Simulation summary

Task: estimate the r²SCAN+rVV10 result for one W atom on free-standing monolayer h-BN with a single B vacancy, at 2% biaxial tension (at the transition state for passing through).
Answer: out-of-plane distance from the center plane of the sheet 0.20 Å, Bader charge of W 1.51 e, Hirshfeld-partitioned spin magnetization on W 0.68 μB, total magnetic moment 1 μB, minimum W–N distance 1.83 Å and minimum W–B distance 2.56 Å